DFT results

PBEsol gives the (110) surface plane of NbMo₈ (I4/mmm) (13.3 Å film) a WF of 4.62 eV.
optB86b-vdW gives the (100) surface plane of ScRu₂P₂ (I4/mmm) (7.9 Å film) a WF of 4.65 eV.
PBEsol predicts that a (100) surface slab of Ba₂Ag (about 12 Å thick, with Cu for the outermost Ag) has a WF of 2.67 eV.
mBEEF predicts that the (001) surface plane of Nb₂VAu₂ (I4/mmm) (15.2 Å film) has a WF of 4.94 eV.
PBEsol+SOC gives the (101) surface plane of RhCo (P4/mmm) (10.5 Å film) a WF of 5.07 eV.
HSE06 predicts that a (11-20) surface slab of Y₂PtTe (about 10 Å thick (on the ordered crystal's own axes)) has a WF of 3.38 eV.
HSEsol predicts that a (0001) surface slab of HfSi₂ (hafnium disilicide) (about 11 Å thick, with Zr for the outermost Hf) has a WF of 3.42 eV.
HSE06 predicts that a (100) surface slab of Ta₄Rh₅ (about 8 Å thick ({110} on the underlying cubic axes), with Cu for the outermost Rh) has a WF of 4.25 eV.
HSE12 gives the (100) surface plane of TiAgIn (C2/m) (14.3 Å film) (remark: doubtful) a WF of 4.05 eV.
HSE06 gives the (100) surface of RhNi (I41/amd) (7.2 Å film) (remark: doubtful: the cells may be in different spin or electronic states, so their differences needn't come from the stated change) a WF of 5.12 eV.
r2SCAN+SOC predicts that the (11-20) surface plane of Ti₂InN MAX phase (7.6 Å film) has a WF of 3.52 eV.
r2SCAN+D3(BJ)-ATM predicts that the (001) surface plane of ZrPdGe (Pnma) (11.5 Å film) has a WF of 3.56 eV.
r2SCAN predicts that the (10-10) surface of RhCu5 (R32) (7.6 Å film) has a WF of 4.48 eV.
PBEsol predicts that a (110) surface slab of La₃AuZn₂ (about 8 Å thick) has a WF of 3.15 eV.
HSE03 gives a (001) film of CaRuO3 (about 8 Å thick, with Se for the outermost O) (remark: doubtful: this k-mesh is coarse for a metal) a WF of 4.94 eV.
HSE03 gives the (100) surface plane of CoNi₃Cu₂ (Pmn2₁) (4.9 Å film) (remark: doubtful) a WF of 4.25 eV.